DFT results

At the r2SCAN level, the (102) tetragonal ScZrIn<sub>2</sub> surface (P4/mmm, tetragonal) (ScZrIn<sub>2</sub> termination above ScZrIn<sub>2</sub>) shows a work function of 4.0 eV.

According to r2SCAN, the (111) cubic YCr<sub>2</sub>Al<sub>20</sub> surface (Fd-3m, cubic) (3 Al termination above 3 Al and 6 Al) has a work function of 4.4 eV.

At the r2SCAN level, the (210) tetragonal Mg<sub>2</sub>NiRh<sub>5</sub>B<sub>2</sub> surface (P4/mbm, tetragonal) (Mg termination above 2 Rh (out of NiRh<sub>3</sub>) and Mg) shows a work function of 4.3 eV.

According to r2SCAN, the (101) orthorhombic Eu<sub>2</sub>In surface (Pnma, orthorhombic) (In termination above Eu and 2 Eu) has a work function of 3.0 eV.

According to r2SCAN, the (011) monoclinic Fe<sub>5</sub>CoAl<sub>6</sub> surface (P2/m, monoclinic) (Al termination above Fe, Al and Co) has a work function of 4.1 eV.

At the r2SCAN level, the (110) cubic GdCu<sub>4</sub>In surface (F-43m, cubic) (GdCu<sub>2</sub>In termination above 2 Cu) shows a work function of 3.7 eV.

At the r2SCAN level, the (010) surface of YVB4 (Pbam) (ending in 2 B over Y) shows a work function of 4.2 eV.

According to r2SCAN, the (010) orthorhombic BaPb surface (Cmcm, orthorhombic) (Ba termination above Pb) has a work function of 1.9 eV.